Al<sub>3</sub>Pd<sub>2</sub>PtZr<sub>3</sub> (P-62m), (10-10) surface plane, 17.9-Å-thick slab | r²SCAN+SOC | density of states within about 0.2 eV of the Fermi level: 0.648 states/eV per atom
SrIr2As2 (I4/mmm), (100) surface, 4.0 Å film | r²SCAN | density of states within about 0.2 eV of the Fermi level: 0.876 states/eV per atom
CaGaSiSr (Amm2), neutral Sr vacancy defect, 28-atom host supercell | r²SCAN | density of states within about 0.4 eV of the Fermi level: 0.415 states/eV per atom
B<sub>2</sub>Np (P6/mmm), neutral Np vacancy defect, 24-atom host supercell, B-rich regime | PBEsol | formation energy: 2.95 eV
AgGdMg<sub>2</sub> (I4/mmm), Sn-for-Mg substitution, 1 out of 16 | PBEsol | net spin moment of the cell: 0.000 μB | largest spin moment on one atom: 7.160 μB
Co<sub>2</sub>Pd (I4/mmm) | SCAN | density of states within about 0.4 eV of the Fermi level: 0.775 states/eV per atom | spin polarisation near the Fermi level: -63.62 % | largest spin moment on one atom: 1.953 μB
FeOPdTe (P4/nmm), (100) surface plane, 7.7-Å-thick slab | LDA | net magnetic moment: 0.74 μB/atom
Pb<sub>2</sub>Ru (P4/mmm) | optB86b-vdW | theoretical band gap: 0.00 eV
CoS<sub>3</sub>Sb (C2/m), two-dimensional crystal, 1L nanosheet | r²SCAN+rVV10 | electron affinity: 5.12 eV
La2Cu3Si (P63/mmc), (10-10) surface, 14.3 Å film | r²SCAN+rVV10 | work function: 2.61 eV
AlIn<sub>3</sub>La<sub>12</sub> (P4/mmm), neutral La vacancy defect (site 5 of 5), 32-atom host supercell, chemical potentials taken from the elemental phases | r²SCAN | formation energy: 1.33 eV
Ag<sub>3</sub>Pd (P6<sub>3</sub>/mmc), (0001) surface plane, 11.6-Å-thick slab | HISS | theoretical band gap: 0.00 eV